## ScZrRhPd (space group F-43m)
DFT-r2SCAN results
net magnetization: 0.0 μB per atom

## LuYTl2 (space group Fm-3m)
DFT-r2SCAN results
net magnetization: 0.0 μB per atom

## Ni2H3AsO6 (space group Cm)
r²SCAN+rVV10 results
net magnetization: 0.0 μB per atom

## CaB5As (space group P4mm)
DFT-r2SCAN results
net magnetization: 0.0 μB per atom

## KZn2ReN4 (space group I-42m)
DFT-r2SCAN results
net magnetization: 0.0 μB per atom

## As2O2S (space group P21212)
r²SCAN+rVV10 results
net magnetization: 0.0 μB per atom

## Sc2CO (space group P63/mmc)
DFT-r2SCAN results
net magnetization: 0.0 μB per atom

## La2AsI2 (space group P-3m1)
r²SCAN+rVV10 results
net magnetization: 0.0 μB per atom

## La5ThIn2 (space group P4/mmm)
DFT-r2SCAN results
remark: the magnetic order is undecided
net magnetization: 0.1 μB per atom

## Fe2RuIr (space group I4/mmm)
DFT-r2SCAN results
net magnetization: 0.0 μB per atom

## WC-type ZrSe (space group P-6m2)
DFT-r2SCAN results
net magnetization: 0.0 μB per atom

## CsICl4 (space group I4/mcm)
rev-vdW-DF2 results
net magnetization: 0.0 μB per atom

## copper germanium telluride (Cu2GeTe3) (space group Pm)
rev-vdW-DF2 results
net magnetization: 0.0 μB per atom

## BaPoO3 (space group R3c)
r²SCAN+rVV10 results
net magnetization: 0.0 μB per atom

## Cs2BrClF8 (space group Immm)
DFT-r2SCAN results
net magnetization: 0.0 μB per atom

## ScSeI (space group Pmmn)
r²SCAN+rVV10 results
net magnetization: 0.0 μB per atom